Computed values

## V_O in a-Ga-Zn-O (Ga:Zn = 5:1), E_F at the CBM, referenced to ½O2
r2SCAN meta-GGA results
remark: a learned potential made the glass; not checked against measurements
std. dev. over samples of E_f at the most stable site, charge +2: 0.24 eV
std. dev. over samples of E_f at the most stable site, charge 0: 0.19 eV

## interstitial H in loosely packed, low-density amorphous InGaZnO4 (5.24 g/cm³), E_F at the CBM, referenced to ½H2
HSE06 hybrid DFT results
remark: a learned potential made the glass; not checked against measurements
std. dev. over samples of E_f at the most stable site, charge +1: 0.16 eV
sample-to-sample spread (1σ) in the formation energy at the most stable site for charge -1, taking only the hydride form for charge -1: 0.23 eV